Within r2SCAN on r2SCAN+rVV10 geometries, a surface Hf atom (bonded to 6 O, and to O of the adsorbate; 1.6 Å below the adsorbate-free surface's top heavy atom; one of 2 alike) beside the adsorbed product of the step O-H* + VO(OiPr)3 → O-VO(OiPr)2* + iPrOH on hydroxyl-covered monoclinic HfO2(-111) with OH densities of 2.3 nm⁻² (terminal) and 2.3 nm⁻² (bridging) (coverage 0.76 × 10¹⁴ cm⁻²) (remark: the product may have lower forms) is found to have a ground-state QTAIM charge of Hf of 2.68 e and a net Bader charge of the core-ionized hafnium atom, core-hole charge included of 2.83 e.